Calculated properties

Crystal & System & Theory & Remark & Result \\
\hline
amorphous Ga-Zn oxide (Ga:Zn = 1:1) & O atom (bonded to 4 Zn; 2.87 Å from the defect) at an O vacancy holding two H (charge 0; as two H on metals; the missing O was bonded to 2 Ga and 2 Zn; nearest metals Ga at 1.9 Å, Zn at 2.3 Å, Zn at 2.7 Å, Zn at 3.0 Å and Ga at 3.0 Å) & HSE06 on r²SCAN geometries & such values missed their lab check; a learned potential made the glass; the sign means little, as η is near 1 & oxygen-17 quadrupolar coupling C_Q -1.36 MHz \\
amorphous InZnO_x (In/Zn = 1/2) & O atom (bonded to 1 In and 3 Zn; 3.41 Å from the defect) at interstitial H (charge -1; as a hydroxyl; nearest metals Zn at 2.5 Å, Zn at 2.5 Å, Zn at 2.7 Å, In at 2.9 Å and Zn at 3.1 Å) & LAK on r²SCAN geometries & such values missed their lab check; a learned potential made the glass; it may ionize in a larger cell; metals trap two of the electrons, and in HSE06 such forms are almost never as stable as charge +1; includes a lasting rearrangement of the glass & oxygen-17 quadrupolar coupling C_Q 1.86 MHz \\
low-density amorphous InGaZnO₄ (5.24 g/cm³) & O atom (neighbours Ga at 1.92 Å (which has 4 O), Ga at 1.94 Å (4 O), Zn at 2.00 Å (3 O), Zn at 2.34 Å (4 O); 2.68 Å from the defect) at an O vacancy (charge 0; the missing O was bonded to 2 In and 2 Zn; nearest metals In at 1.7 Å, Zn at 1.9 Å, In at 2.1 Å, Zn at 2.1 Å and Ga at 3.4 Å) & HSE06 on r²SCAN geometries & such values missed their lab check; a learned potential made the glass & oxygen-17 quadrupolar coupling C_Q 3.46 MHz; electric field gradient asymmetry parameter 0.40 \\
amorphous In-Ga-Zn oxide (In:Ga:Zn = 2:1:1) & O atom (bonded to 3 In and 1 Zn; 3.30 Å from the defect) at an O vacancy (charge +2; the missing O was bonded to 2 In, 1 Ga and 1 Zn; nearest metals Zn at 2.2 Å, Ga at 2.4 Å, In at 2.4 Å, In at 2.6 Å and Zn at 3.5 Å) & HSE06 on r²SCAN geometries & such values missed their lab check; a learned potential made the glass & oxygen-17 quadrupolar coupling C_Q -2.41 MHz \\
amorphous Ga2O3 & O atom (bonded to 3 Ga; 2.74 Å from the defect) at interstitial H (charge -1; as H on metal; nearest metals Ga at 1.6 Å, Ga at 1.9 Å, Ga at 2.8 Å, Ga at 2.9 Å and Ga at 2.9 Å) & DFT-r2SCAN & such values missed their lab check; a learned potential made the glass; usually not the lowest form at this charge & oxygen-17 quadrupolar coupling C_Q 5.00 MHz; electric field gradient asymmetry parameter 0.60 \\
non-crystalline In–Ga–Zn oxide with [In]:[Ga]:[Zn] = 1:1:4 & O atom (bonded to 1 Ga and 3 Zn at 1.88 to 2.20 Å), defect-free, melt-quenched sample 1 & LAK on r²SCAN geometries & such values missed their lab check; a learned potential made the glass & oxygen-17 quadrupolar coupling C_Q -2.31 MHz \\
amorphous InZnO_x (In/Zn = 5/1) & O atom (bonded to 1 In and 2 Zn; 3.09 Å from the defect) at an O vacancy holding one H (charge +1; as H on metal; the missing O was bonded to 1 In and 2 Zn; nearest metals In at 1.8 Å, Zn at 2.1 Å, Zn at 2.7 Å, In at 3.6 Å and In at 3.6 Å) & HSE06 on r²SCAN geometries & such values missed their lab check; a learned potential made the glass & oxygen-17 quadrupolar coupling C_Q 3.56 MHz \\
amorphous GaZnO_x (Ga/Zn = 1/5) & O atom (bonded to 4 Zn at 1.93 to 2.05 Å) (the higher in coupling of 2 such), defect-free, melt-quenched sample 2 & DFT-r2SCAN & such values missed their lab check; a learned potential made the glass & oxygen-17 quadrupolar coupling C_Q 1.58 MHz; electric field gradient asymmetry parameter 0.89 \\
non-crystalline In–Ga–Zn oxide with [In]:[Ga]:[Zn] = 2:1:2 & O atom (bonded to 1 In, 1 Ga and 1 Zn; 2.98 Å from the defect) at an O vacancy holding one H (charge +1; as H on metal; the missing O was bonded to 1 In, 1 Ga and 2 Zn; nearest metals Zn at 2.0 Å, Zn at 2.0 Å, Ga at 2.2 Å, In at 2.9 Å and Zn at 3.1 Å) & LAK on r²SCAN geometries & such values missed their lab check; a learned potential made the glass; includes a lasting rearrangement of the glass & oxygen-17 quadrupolar coupling C_Q 4.67 MHz \\
amorphous In-Ga-Zn oxide (In:Ga:Zn = 1:3:2) & O atom (of a hydroxyl; neighbours Zn at 2.01 Å (which has 4 O), Ga at 2.03 Å (4 O); H at 0.984 Å; 0.98 Å from the defect) at interstitial H (charge -1; as a hydroxyl; nearest metals Zn at 2.6 Å, Ga at 2.6 Å, Ga at 2.7 Å, In at 3.3 Å and In at 3.3 Å) & LAK on r²SCAN geometries & such values missed their lab check; a learned potential made the glass; metals trap two of the electrons, and in HSE06 such forms are almost never as stable as charge +1 & oxygen-17 quadrupolar coupling C_Q -5.72 MHz; electric field gradient asymmetry parameter 0.55 \\
non-crystalline In–Ga–Zn oxide with [In]:[Ga]:[Zn] = 1:2:1 & O atom (neighbours Ga at 1.86 Å (which has 5 O), Zn at 1.91 Å (4 O), In at 2.06 Å (5 O); 2.53 Å from the defect) at an O vacancy (charge +2; the missing O was bonded to 1 In and 2 Ga; nearest metals In at 1.8 Å, Ga at 1.9 Å, Ga at 2.2 Å, Ga at 3.5 Å and Zn at 3.7 Å) & LAK on r²SCAN geometries & such values missed their lab check; a learned potential made the glass; includes a lasting rearrangement of the glass & oxygen-17 quadrupolar coupling C_Q 4.99 MHz; electric field gradient asymmetry parameter 0.52 \\
non-crystalline In–Ga–Zn oxide with [In]:[Ga]:[Zn] = 3:1:2 & O atom (bonded to 3 In; 3.64 Å from the defect) at interstitial H (charge -1; as H on metal; nearest metals Zn at 1.6 Å, Zn at 1.7 Å, Ga at 3.1 Å, In at 3.3 Å and In at 3.3 Å) & LAK on r²SCAN geometries & such values missed their lab check; a learned potential made the glass; usually not the lowest form at this charge & oxygen-17 quadrupolar coupling C_Q 4.85 MHz \\
non-crystalline In–Ga–Zn oxide with [In]:[Ga]:[Zn] = 5:1:6 & O atom (bonded to 1 In and 3 Zn; 3.09 Å from the defect) at an O vacancy holding one H (charge -1; as H on metal; the missing O was bonded to 1 In, 1 Ga and 2 Zn; nearest metals Zn at 2.0 Å, In at 2.1 Å, Zn at 2.3 Å, Ga at 2.4 Å and Zn at 2.9 Å) & HSE06 on r²SCAN geometries & such values missed their lab check; a learned potential made the glass; it may ionize in a larger cell; metals trap two of the electrons, and in HSE06 such forms are almost never as stable as charge +1 & oxygen-17 quadrupolar coupling C_Q 3.08 MHz \\
non-crystalline In–Ga–Zn oxide with [In]:[Ga]:[Zn] = 2:3:1 & O atom (bonded to 1 In, 1 Ga and 2 Zn at 1.96 to 2.21 Å), defect-free, melt-quenched sample 2 & DFT-r2SCAN & such values missed their lab check; a learned potential made the glass & oxygen-17 quadrupolar coupling C_Q -2.21 MHz; electric field gradient asymmetry parameter 0.42 \\
amorphous In-Ga-Zn oxide (In:Ga:Zn = 3:1:1) & O atom (bonded to 3 In; 3.78 Å from the defect) at an O vacancy holding one H (charge -1; as H on metal; the missing O was bonded to 3 In; nearest metals In at 1.8 Å, In at 2.0 Å, In at 2.5 Å, Zn at 2.6 Å and In at 3.6 Å) & HSE06 on r²SCAN geometries & such values missed their lab check; a learned potential made the glass; metals trap two of the electrons, and in HSE06 such forms are almost never as stable as charge +1 & oxygen-17 quadrupolar coupling C_Q 4.83 MHz \\
non-crystalline In–Ga–Zn oxide with [In]:[Ga]:[Zn] = 1:3:6 & O atom (bonded to 1 In, 1 Ga and 1 Zn; 3.81 Å from the defect) at interstitial H (charge -1; as H on metal; nearest metals Ga at 1.6 Å, In at 2.4 Å, Zn at 2.9 Å, Ga at 2.9 Å and Ga at 3.0 Å) & DFT-r2SCAN & such values missed their lab check; a learned potential made the glass; usually not the lowest form at this charge & oxygen-17 quadrupolar coupling C_Q 4.53 MHz; electric field gradient asymmetry parameter 0.77 \\
glassy In₂O₃ & O atom (bonded to 3 In; 3.13 Å from the defect) at an O vacancy holding one H (charge +1; as H on metal; the missing O was bonded to 4 In; nearest metals In at 1.8 Å, In at 2.6 Å, In at 2.6 Å, In at 3.6 Å and In at 3.6 Å) & HSE06 on r²SCAN geometries & such values missed their lab check; a learned potential made the glass; includes a lasting rearrangement of the glass & oxygen-17 quadrupolar coupling C_Q 4.91 MHz \\
non-crystalline In–Ga–Zn oxide with [In]:[Ga]:[Zn] = 5:1:3 & O atom (bonded to 2 In and 1 Zn at 1.91 to 2.13 Å), defect-free, melt-quenched sample 3 & HSE06 on r²SCAN geometries & such values missed their lab check; a learned potential made the glass & oxygen-17 quadrupolar coupling C_Q 3.59 MHz \\
non-crystalline In–Ga–Zn oxide with [In]:[Ga]:[Zn] = 10:1:1 & O atom (bonded to 2 In and 1 Zn at 1.87 to 2.32 Å), defect-free, melt-quenched sample 1 & HSE06 on r²SCAN geometries & such values missed their lab check; a learned potential made the glass & oxygen-17 quadrupolar coupling C_Q 5.47 MHz \\
amorphous In-Ga oxide (In:Ga = 3:1) & O atom (bonded to 1 In and 2 Ga; 2.64 Å from the defect) at interstitial H (charge +1; as a hydroxyl; nearest metals In at 2.4 Å, Ga at 2.6 Å, In at 2.7 Å, In at 2.9 Å and Ga at 3.2 Å) & LAK on r²SCAN geometries & such values missed their lab check; a learned potential made the glass & oxygen-17 quadrupolar coupling C_Q 5.88 MHz \\
non-crystalline In–Ga–Zn oxide with [In]:[Ga]:[Zn] = 2:1:3 & O atom (bonded to 3 In and 1 Zn; to 4 In without the defect; 3.65 Å from the defect) at interstitial H (charge -1; as a hydroxyl; nearest metals In at 2.5 Å, Zn at 2.7 Å, In at 2.8 Å, In at 2.8 Å and In at 3.1 Å) & HSE06 on r²SCAN geometries & such values missed their lab check; a learned potential made the glass; it may ionize in a larger cell; metals trap two of the electrons, and in HSE06 such forms are almost never as stable as charge +1; includes a lasting rearrangement of the glass & oxygen-17 quadrupolar coupling C_Q 1.72 MHz \\
non-crystalline In–Ga–Zn oxide with [In]:[Ga]:[Zn] = 1:1:2 & O atom (bonded to 2 In and 2 Zn at 1.95 to 2.14 Å), defect-free, melt-quenched sample 1 & DFT-r2SCAN & such values missed their lab check; a learned potential made the glass & oxygen-17 quadrupolar coupling C_Q -1.90 MHz; electric field gradient asymmetry parameter 0.84 \\
amorphous In-Ga oxide (In:Ga = 1:5) & O atom (bonded to 3 Ga; 2.59 Å from the defect) at an O vacancy (charge 0; the missing O was bonded to 3 Ga; nearest metals Ga at 1.5 Å, Ga at 1.6 Å, Ga at 2.3 Å, In at 3.1 Å and Ga at 3.4 Å) & HSE06 on r²SCAN geometries & such values missed their lab check; a learned potential made the glass & oxygen-17 quadrupolar coupling C_Q 6.73 MHz \\
non-crystalline In–Ga–Zn oxide with [In]:[Ga]:[Zn] = 4:2:3 & O atom (bonded to 2 Ga and 1 Zn at 1.86 to 2.07 Å), defect-free, melt-quenched sample 2 & DFT-r2SCAN & such values missed their lab check; a learned potential made the glass; the sign means little, as η is near 1 & oxygen-17 quadrupolar coupling C_Q 4.67 MHz; electric field gradient asymmetry parameter 0.92 \\